Computed values

Task: estimate the r²SCAN result for YNi2Zn5 (space group Immm).
Answer: interband ε2 (0.5 eV) 91, interband ε2 (0.75 eV) 69, interband ε2 (1 eV) 50, interband ε2 (1.25 eV) 33, interband ε2 (1.5 eV) 20 and interband ε2 (2 eV) 12

Task: estimate the r²SCAN result for monoclinic Ca$_{2}$SiO$_{4}$ (space group P2$_{1}$/m, #11).
Answer: distance to the next valence band 0.29 eV

Task: estimate the r²SCAN result for Ru-99 Mossbauer data on tetragonal Ru$_{3}$Ir$_{5}$ (space group I$\bar{4}$m2, #119).
Answer: mean isomer shift against Ru metal -0.15 mm/s

Q: What does HSE give for triclinic C$_{11}$H$_{13}$FN$_{2}$O$_{5}$ (space group P$\bar{1}$, #2)?
A: The calculated least direct gap is 4.49 eV and the calculated band gap with spin-orbit coupling is 4.43 eV.

Q: What does r²SCAN give for FePd2Au (space group P4/mmm)?
A: The bulk modulus is 169 GPa.

Task: estimate the r2SCAN+rVV10 result for monoclinic CaIn$_{2}$Cl$_{6}$ (space group C2/c, #15).
Answer: energy above hull 61 meV/atom, cohesive energy 3.46 eV/atom and density 2.76 g/cm³

Q: What does r²SCAN give for monoclinic LiCl·2H$_{2}$O (space group P2$_{1}$/c, #14)?
A: The r2SCAN gap without the coupling is 5.95 eV.

Task: estimate the r2SCAN shifted to the HSE06 gap result for NaAlF5 (space group C2/c).
Answer: refractive index at 589 nm (perpendicular to the bc plane) 0.11, refractive index at 589 nm (along b) 0.14 and refractive index at 589 nm (along c) 1.24

Q: What does r²SCAN give for monoclinic Y$_{4}$MgS$_{7}$ (space group Cm, #8)?
A: The distance to the next valence band is 0.30 eV.

Q: What does r²SCAN give for ZrRh6Ge4 (space group P-6m2)?
A: The reflectance (450 nm) is 49 %, the reflectance (550 nm) is 53 %, the reflectance (633 nm) is 53 % and the reflectance (650 nm) is 53 %.

Q: What does r²SCAN give for orthorhombic NiPt$_{3}$Al$_{2}$ (space group Cmmm, #65)?
A: The colour CIELAB (L*) is 83, the colour CIELAB (a*) is -3, the colour CIELAB (b*) is 6 and the colour CIELAB (C*) is 7.

Task: estimate the r2SCAN shifted to the HSE06 gap result for tetragonal Lu$_{2}$PoO$_{2}$ (space group I4/mmm, #139).
Answer: calculated onset above band gap 1.38 eV, onset of direct absorption at 10 per μm 2.38 eV, direct absorption at 589 nm 0.00 per μm and efficiency of an ideal solar cell 0.5 μm thick by direct absorption 4.7 %

Task: estimate the r2SCAN+rVV10 result for BaRhSi (space group P4/nmm).
Answer: nearest neighbours (Rh–Si) 2.37 Å and nearest neighbours (Ba–Si) 3.36 Å

Q: What does r2SCAN+rVV10 give for monoclinic Tl$_{2}$Hg$_{3}$Se$_{4}$ (space group C2/c, #15)?
A: The mean Bader basin volume (Tl) is 29.1 Å³, the mean Bader basin volume (Hg) is 24.7 Å³ and the mean Bader basin volume (Se) is 29.3 Å³.

Task: estimate the r²SCAN result for La2Co2Br (space group P-6m2).
Answer: absorption of a small sphere in water (400 to 700 nm) 15 μm²/μm³ and absorption of a small sphere in water (700 to 1350 nm) 6.6 μm²/μm³

Q: What does r²SCAN give for orthorhombic FrAu (space group Cmcm, #63)?
A: The colour CIELAB (L*) is 61, the colour CIELAB (a*) is 0.00, the colour CIELAB (b*) is -2 and the colour CIELAB (C*) is 2.

Task: estimate the r2SCAN+rVV10 shifted to the HSE06 gap result for triclinic C$_{9}$H$_{13}$N$_{3}$O$_{4}$ (space group P$\bar{1}$, #2).
Answer: onset of direct absorption at 1 per μm 4.32 eV, calculated onset above band gap 0.28 eV, onset of direct absorption at 10 per μm 4.41 eV, direct absorption at 589 nm 0.00 per μm and efficiency of an ideal solar cell 0.5 μm thick by direct absorption 0.0 %

Q: What does HSE give for rhombohedral InTiSe$_{2}$ (space group R$\bar{3}$m, #166)?
A: The calculated band gap is 0.00 eV.

Task: estimate the r²SCAN result for tetragonal Pd$_{2}$AuGa (space group P4/mmm, #123).
Answer: unscreened plasma energy of free electrons 2.83 eV, least unscreened plasma energy over polarisations 2.55 eV, plasmonic quality −ε1/ε2 at 633 nm 0.35, sunlight absorbed by an opaque piece 37 %, daylight through a 10 nm film 18 % and width of hyperbolic range 0.00 eV

Q: What does r²SCAN give for monoclinic CaGa$_{3}$CmO$_{7}$ (space group P2$_{1}$, #4)?
A: The electrons per atom (filled shells, Cm 5f) is 7.1, the band centre from the valence band top (filled shells, Cm 5f) is -0.67 eV, the electrons per atom (filled shells, O 2p) is 5.0 and the band centre from the valence band top (filled shells, O 2p) is -2.31 eV.

Task: estimate the r²SCAN result for monoclinic Ca$_{3}$IrC$_{4}$ (space group C2/m, #12).
Answer: nearest neighbours (C–C) 1.29 Å, nearest neighbours (Ir–C) 1.96 Å and nearest neighbours (Ca–C) 2.54 Å

Q: What does HSE give for trigonal KLiPtCl$_{6}$ (space group P312, #149)?
A: The calculated band gap is 3.46 eV.

Q: What does r²SCAN give for trigonal RbAgRhF$_{6}$ (space group P312, #149)?
A: The site moments (Ag) is 0.09 μB, the site moments (Rh) is 0.52 μB and the site moments (F) is 0.04 μB.

Q: What does HSE give for SrCaMnTiO6 (space group P21)?
A: The calculated least direct gap is 2.91 eV.